Simulation summary

compound, case, theory, remark, result
non-crystalline In–Ga–Zn oxide with [In]:[Ga]:[Zn] = 1:1:2, "Ga atom (neighbours O at 1.81, 1.84 and 1.85 Å; H at 1.69 Å; nearest metal Zn at 2.87 Å; 1.69 Å from the defect) at an O vacancy with one H 3.4 Å away (charge -1; as H on metal; the missing O was bonded to 1 Ga and 3 Zn; the metals nearest to the vacant site are Zn at 1.5 Å, Ga at 1.6 Å, Zn at 2.8 Å, Zn at 3.3 Å and Zn at 3.4 Å)", HSE06 on r2SCAN geometries, "such values missed their lab check; a learned potential made the glass; metals trap two of the electrons, and in HSE06 such forms are almost never as stable as charge +1; the sign means little, as η is near 1", quadrupole coupling C_Q of ⁷¹Ga -17.1 MHz; field-gradient asymmetry η 0.93
Si at the Σ17 (530)[001] symmetric tilt boundary in bcc W, "solute on the W site 0.6 Å away from the interface plane, boundary area of 0.88 nm² per solute atom", r²SCAN, this method missed its lab check, segregation energy from a substitutional site in bulk W (negative if bound) -1.24 eV
4H-carborundum, "aluminum-carbon pair (Al(Si)–C(i)), 4H polytype, charge +3, on the Si site with 4 C at 1.88 to 1.89 Å, atom: C with 2 C at 1.32 to 1.35 Å and 1 Al at 2.03 Å, part of the defect", r²SCAN, -, Bader charge of C (ground state) -0.97 e
In2O3 in the amorphous state, "H atom (neighbours In at 1.89 Å (which has 5 O), In at 1.98 Å (5 O); nearest O at 2.74 and 2.77 Å) at an O vacancy holding one H (charge +1; as H on metal; the missing O was bonded to 4 In; nearest metals In at 2.3 Å, In at 2.4 Å, In at 2.5 Å, In at 2.6 Å and In at 3.5 Å)", HSE06 on r2SCAN geometries, "such values missed their lab check, which had only other elements; a learned potential made the glass", quadrupole coupling C_Q of ²H 0.062 MHz; field-gradient asymmetry η 0.07